Simulation summary

Zr4P5Se3 (P4mm); r2SCAN+rVV10; shear modulus of elasticity 64 GPa; E-modulus 162 GPa
chalcopyrite BeSiN2; r2SCAN meta-GGA; shear modulus of elasticity 188 GPa; E-modulus 447 GPa
RhOF (Pna21); r2SCAN meta-GGA; shear modulus of elasticity 62.6 GPa; E-modulus 168 GPa
ScAlN2 (R-3m); r2SCAN meta-GGA; shear modulus of elasticity 164 GPa; E-modulus 401 GPa
wurtzite AlP (P63mc); r2SCAN meta-GGA; shear modulus of elasticity 50 GPa; E-modulus 127 GPa
TiZrN2 (R-3m); r2SCAN meta-GGA; shear modulus of elasticity 167 GPa; E-modulus 415 GPa
Sn2KF5 (P3); r2SCAN meta-GGA; shear modulus of elasticity 9 GPa; E-modulus 24 GPa
AuCoO2 (R-3m); r2SCAN meta-GGA; shear modulus of elasticity 74 GPa; E-modulus 199 GPa